First-principles data

amorphous InGaZnO₄ with a low mass density of 5.53 g cm⁻³, In atom (with a share of the trapped electrons; neighbours O at 2.06, 2.13, 2.29 and 2.40 Å; nearest metal In at 2.76 Å; 2.03 Å from the defect) at an O vacancy (charge 0; the missing O was bonded to 4 In; nearest metals In at 2.0 Å, In at 2.1 Å, In at 2.5 Å, In at 2.5 Å and Ga at 3.5 Å) by r2SCAN (remark: such values missed their lab check, which had only other elements; a learned potential made the glass; the sign means little, as η is near 1) => ¹¹⁵In quadrupolar coupling constant C_Q 265 MHz, η (EFG) 0.98
In-Ga-Zn oxide (amorphous, 5:1:6 metal atomic ratio), In atom (bonded to 5 O at 2.09 to 2.48 Å), undefected host, quenched structure no. 4 by r2SCAN with semicore states (remark: such values missed their lab check, which had only other elements; a learned potential made the glass) => ¹¹⁵In quadrupolar coupling constant C_Q 217 MHz
In-Ga-Zn oxide (amorphous, 5:1:3 metal atomic ratio), In atom (with a share of the trapped electrons; neighbours O at 2.11, 2.16, 2.20 and 2.42 Å; nearest metal In at 2.92 Å; 1.77 Å from the defect) at an O vacancy (charge 0; the missing O was bonded to 3 In and 1 Zn; nearest metals In at 1.7 Å, In at 1.8 Å, In at 2.7 Å, Zn at 2.7 Å and In at 3.6 Å) by LAK on r2SCAN geometries (remark: such values missed their lab check, which had only other elements; a learned potential made the glass; the sign means little, as η is near 1) => ¹¹⁵In quadrupolar coupling constant C_Q -195 MHz, η (EFG) 0.99
In-Ga-Zn oxide (amorphous, 2:1:1 metal atomic ratio), In atom (bonded to 6 O; 2.84 Å from the defect) at interstitial H (charge +1; as a hydroxyl; nearest metals In at 2.6 Å, Ga at 2.6 Å, In at 2.7 Å, Ga at 2.8 Å and In at 2.8 Å) by LAK on r2SCAN geometries (remark: such values missed their lab check, which had only other elements; a learned potential made the glass) => ¹¹⁵In quadrupolar coupling constant C_Q 158 MHz
amorphous In2O3, In atom (bonded to 5 O; 3.69 Å from the defect) at an O vacancy holding one H (charge +1; as H on metal; the missing O was bonded to 3 In; nearest metals In at 2.3 Å, In at 2.7 Å, In at 2.8 Å, In at 2.8 Å and In at 3.6 Å) by r2SCAN (remark: such values missed their lab check, which had only other elements; a learned potential made the glass) => ¹¹⁵In quadrupolar coupling constant C_Q 212 MHz, η (EFG) 0.33